Within r2SCAN meta-GGA, O vacancy near the amorphous HfO₂/amorphous SiO₂ interface (0.8 Å into the amorphous SiO2 from interface 1, total charge +1, reaction: H in the O vacancy → the vacancy + H on a nearby anion) (remark: one path at one site in one model; not checked against measurements) is found to have a forward reaction barrier of 1.16 eV, a reverse barrier of 1.68 eV and an energy of the final state relative to the initial state of -0.52 eV.
Within r2SCAN+rVV10, a regular Ge-Ge bond near the interface of GeO2 on Ge(001) (1.1 Å into the Ge from interface 1, total charge 0, reaction: Ge-Ge + HF → Ge-F + H-Ge) (remark: one path at one site in one model; more than one step, with one saddle converged; not checked against measurements) is found to have a forward reaction barrier of 2.47 eV and a reverse barrier of 1.21 eV.
A Si dangling bond (backed by three Si, a centre of the Pb family) near the interface of SiO₂ on (110)-oriented Si (0.9 Å into the Si from interface 1, total charge 0, reaction: Si• + NH3 → Si-NH2 + H) was studied in r2SCAN+rVV10 (remark: one path at one site in one model; the released atom ends up bonded, not free; an end point may not be fully relaxed; more than one step, with one saddle converged; the path dips below its start; not checked against measurements), where its forward reaction barrier equals 0.83 eV.
Ge dangling bond with two Ge and one O back bonds near the Ge(001)/SiO₂ interface (0.6 Å into the Ge from interface 1, total charge 0, reaction: Ge• + H2 → Ge-H + H) was studied in HISS (remark: one path at one site in one model; the released atom ends up bonded, not free; not checked against measurements), where its forward reaction barrier equals 1.02 eV.
Within HISS, a Si dangling bond (backed by three Si, a model of the Pb1 centre) near the interface of Si₄O₅N₂ on (001)-oriented Si (1.0 Å into the Si from interface 2, total charge 0, reaction: Si• + H2 → Si-H + H) (remark: one path at one site in one model; the released atom ends up bonded, not free; the same calculation in HSE06 missed its lab check) is found to have a forward reaction barrier of 1.09 eV, a reverse barrier of 0.60 eV and an energy of the final state relative to the initial state of 0.49 eV.
Within r2SCAN meta-GGA, an O vacancy near the interface of amorphous Al2O3 on amorphous InGaZnO4 (1.6 Å into the amorphous InGaZnO4 from interface 2, total charge +1, reaction: H in the O vacancy → the vacancy + H on a nearby anion) (remark: one path at one site in one model; not checked against measurements) is found to have a forward reaction barrier of 1.49 eV.
a Si dangling bond backed by three Si atoms near the interface of SiO₂ on Si₀.₇₅Ge₀.₂₅(001) under strain to Si (0.8 Å into the Si0.75Ge0.25 from interface 2, total charge +1, reaction: Si-H + H on an anion → bare Si + H2) was studied in HSE06 hybrid DFT (remark: one path at one site in one model; the H2 is bound to the site; the reactants have a lower arrangement; this method missed its lab check), where its forward reaction barrier equals 0.27 eV and its energy of the final state relative to the initial state equals 0.01 eV.
Within r2SCAN+rVV10, O vacancy near the amorphous ZrO₂/amorphous SiO₂ interface (5.4 Å into the amorphous SiO2 from interface 1, total charge 0, reaction: Si-Si + H2 → Si-H + H-Si) (remark: one path at one site in one model; may include a change elsewhere in the stack; not checked against measurements) is found to have a forward reaction barrier of 2.38 eV, a reverse barrier of 2.29 eV and an energy of the final state relative to the initial state of 0.09 eV.
Within r2SCAN+rVV10, O vacancy near the amorphous SiO₂/amorphous InGaZnO₄ interface (5.9 Å into the amorphous SiO2 from interface 2, total charge 0, reaction: Si-Si + H2O → Si-OH + H-Si) (remark: one path at one site in one model; not checked against measurements) is found to have a forward reaction barrier of 1.86 eV, a reverse barrier of 1.86 eV and an energy of the final state relative to the initial state of 0.00 eV.
Within r2SCAN+rVV10, a carbon dangling bond with three silicon back bonds near the interface between SiO₂ and the polar surfaces of 4H-SiC (0.8 Å into the 4H-SiC from interface 2, the C face, (000-1), of 4H-SiC against SiO2, total charge 0, reaction: C• + H2O → C-OH + H) (remark: one path at one site in one model; the released atom ends up bonded, not free; an end point may not be fully relaxed; the path dips below its start; not checked against measurements) is found to have a forward reaction barrier of 2.88 eV and an energy of the final state relative to the initial state of 2.10 eV.
a Si dangling-bond defect with one Si-O and two Si-Si back bonds near the interface between the HfO₂/SiO₂ gate dielectric and Si(001) (model 2) (0.5 Å into the Si from interface 1, the upper (001) face of Si against SiO2, total charge +1, reaction: Si-H + H in a bond of the channel → bare Si + H2) was studied in HISS (remark: one path at one site in one model; the same calculation in HSE06 missed its lab check), where its forward reaction barrier equals 1.34 eV, its reverse barrier equals 0.82 eV and its energy of the final state relative to the initial state equals 0.52 eV.
Within r2SCAN meta-GGA, an interfacial Ge dangling bond (Si₂Ge back-bonds) at SiO₂ on unstrained Si₀.₅Ge₀.₅(001) (0.9 Å into the Si0.5Ge0.5 from interface 1, total charge 0, reaction: Ge• + HF → Ge-F + H) (remark: one path at one site in one model; the released atom ends up bonded, not free; not checked against measurements) is found to have a forward reaction barrier of 1.21 eV.
Within HISS, an N DB with three Ga back bonds near the Si₃N₄/GaN interfaces on the polar faces (0.8 Å into the GaN from interface 2, the N face, (000-1), of GaN against Si3N4, total charge 0, reaction: N• + H2 → N-H + H) (remark: one path at one site in one model; the released atom ends up bonded, not free; the reactants have a lower arrangement; not checked against measurements) is found to have a forward reaction barrier of 0.17 eV.
Within r2SCAN meta-GGA, an N vacancy near the interface of SiO₂ on polar GaN surfaces (1.3 Å into the GaN from interface 1, the Ga face, (0001), of GaN against SiO2, total charge +2, reaction: H in the N vacancy → the vacancy + H on a nearby anion) (remark: one path at one site in one model; not checked against measurements) is found to have a forward reaction barrier of 1.30 eV, a reverse barrier of 1.72 eV and an energy of the final state relative to the initial state of -0.42 eV.
regular Ga-O bonding site near the all-amorphous interface of HfO₂ on InGa₃Zn₂O₈ (2.2 Å into the amorphous InGa3Zn2O8 from interface 1, total charge 0, reaction: Ga-O + H2O → Ga-OH + H-O) was studied in HSE06 hybrid DFT (remark: one path at one site in one model; an end point may not be fully relaxed; may include a change elsewhere in the stack; not checked against measurements), where its forward reaction barrier equals 0.55 eV, its reverse barrier equals 0.51 eV and its energy of the final state relative to the initial state equals 0.04 eV.
Within HISS, a regular As-As bond near the Al₂O₃/As-terminated In₀.₅Ga₀.₅As(001) interface (1.2 Å into the In0.5Ga0.5As from interface 1, the upper As-terminated (001) face of In0.5Ga0.5As against Al2O3, total charge 0, reaction: among the atoms of As-As + H2O, a step that breaks As-Al and O-H and forms As-H) (remark: one path at one site in one model; a more direct path may be much lower; not checked against measurements) is found to have a forward reaction barrier of 0.56 eV and a reverse barrier of 1.08 eV.
an N DB with two Si back bonds near the Si₃N₄/(001) Si interface (0.1 Å into the amorphous Si3N4 from interface 1, total charge +1, reaction: N-H → bare N + H in a nearby bond) was studied in r2SCAN meta-GGA (remark: one path at one site in one model; a carrier stays in the bands, so the reacting atoms have another charge; not checked against measurements), where its forward reaction barrier equals 2.36 eV, its reverse barrier equals 0.72 eV and its energy of the final state relative to the initial state equals 1.64 eV.
Within HSE06 hybrid DFT, an O vacancy near the interface of amorphous HfO2 on amorphous InGaZn4O7 (0.8 Å into the amorphous HfO2 from interface 2, total charge +2, reaction: H in the O vacancy + H on a nearby anion → the vacancy + H2) (remark: one path at one site in one model; the reactants have a lower arrangement; not checked against measurements) is found to have a forward reaction barrier of 0.24 eV.
Within r2SCAN meta-GGA, O vacancy near the amorphous HfO₂/amorphous In₂O₃ interface (6.5 Å into the amorphous In2O3 from interface 2, total charge +1, reaction: H in the O vacancy → the vacancy + H on a nearby anion) (remark: one path at one site in one model; not checked against measurements) is found to have a forward reaction barrier of 1.11 eV, a reverse barrier of 1.89 eV and an energy of the final state relative to the initial state of -0.79 eV.
Within HISS, a Si dangling bond (backed by two Ge and one O) near the interface of HfO2/SiO2 on Si0.75Ge0.25(001) strained to Si (0.4 Å into the Si0.75Ge0.25 from interface 4, the lower (001) face of Si0.75Ge0.25 against SiO2, total charge 0, reaction: Si-H → H in one of that atom's back bonds) (remark: one path at one site in one model; the same calculation in HSE06 missed its lab check) is found to have a forward reaction barrier of 2.22 eV, a reverse barrier of 0.20 eV and an energy of the final state relative to the initial state of 2.02 eV.
a regular Al-O bond near the interface of amorphous Al2O3 on amorphous In3GaZn2O8 (2.8 Å into the amorphous Al2O3 from interface 2, total charge 0, reaction: Al-O + H2O → Al-OH + H-O) was studied in HISS (remark: one path at one site in one model; the bonds that change differ from those named; may include a change elsewhere in the stack; not checked against measurements), where its forward reaction barrier equals 0.42 eV, its reverse barrier equals 0.20 eV and its energy of the final state relative to the initial state equals 0.22 eV.
Within RPBE, an As dangling bond (backed by two Ga and one As) near the interface of Al2O3 on As-terminated GaAs(001) (1.6 Å into the GaAs from interface 2, the lower As-terminated (001) face of GaAs against Al2O3, total charge 0, reaction: As-H → bare As + H in a nearby bond) (remark: one path at one site in one model; a route with other bond changes is lower; the bonds that change differ from those named; not checked against measurements) is found to have a forward reaction barrier of 1.01 eV and a reverse barrier of 1.42 eV.
O vacancy near the amorphous HfO₂/amorphous In₃GaZn₂O₈ interface (2.9 Å into the amorphous In3GaZn2O8 from interface 1, total charge 0, reaction: the O vacancy + H2 → 2 H on its cations) was studied in r2SCAN+rVV10 (remark: one path at one site in one model; the reactants have a lower arrangement; not checked against measurements), where its forward reaction barrier equals 1.11 eV and its energy of the final state relative to the initial state equals -0.03 eV.
O vacancy near the amorphous Al₂O₃/amorphous InGaZn₄O₇ interface (2.6 Å into the amorphous InGaZn4O7 from interface 2, total charge +1, reaction: H in the O vacancy → the vacancy + H on a nearby anion) was studied in HISS (remark: one path at one site in one model; not checked against measurements), where its forward reaction barrier equals 1.61 eV.
Within r2SCAN meta-GGA, ordinary oxygen site in the vicinity of the interface of amorphous HfO₂ on amorphous InGaZnO₄ (1.4 Å into the amorphous InGaZnO4 from interface 1, total charge +1, reaction: O-H → H on another O, sought towards the channel's middle) (remark: one path at one site in one model; not checked against measurements) is found to have a forward reaction barrier of 0.44 eV.
Within HSE06 hybrid DFT, a regular O atom near the interface of amorphous Al2O3 on amorphous InGa3Zn2O8 (3.9 Å into the amorphous InGa3Zn2O8 from interface 2, total charge +1, reaction: O-H → H on another O, sought towards the channel's middle) (remark: one path at one site in one model; not checked against measurements) is found to have a forward reaction barrier of 0.18 eV, a reverse barrier of 0.92 eV and an energy of the final state relative to the initial state of -0.73 eV.
Within r2SCAN meta-GGA, Ge dangling bond with two Ge and one O back bonds near the Ge(001)/Al₂O₃ interface (0.9 Å into the Ge from interface 1, the upper (001) face of Ge against Al2O3, total charge 0, reaction: Ge• + H2 → Ge-H + H) (remark: one path at one site in one model; the released atom ends up bonded, not free; not checked against measurements) is found to have a forward reaction barrier of 0.64 eV.
Within HSE06 hybrid DFT, a threefold-coordinated Si atom with one dangling bond and three Si neighbours, near the interface between Si₂N₂O and Si(001) (1.0 Å into the Si from interface 2, total charge 0, reaction: Si• + H2 → Si-H + H) (remark: one path at one site in one model; the released atom ends up bonded, not free; an end point may not be fully relaxed; this method missed its lab check) is found to have a forward reaction barrier of 0.82 eV.
a C3≡Si• dangling bond near the Al₂O₃/4H-SiC(0001) interface (0.9 Å into the 4H-SiC from interface 1, the Si face, (0001), of 4H-SiC against Al2O3, total charge 0, reaction: Si• + H2 → Si-H + H) was studied in HISS (remark: one path at one site in one model; a doubtful saddle; no saddle lies above both ends; the same calculation in HSE06 missed its lab check), where its forward reaction barrier equals 0.23 eV.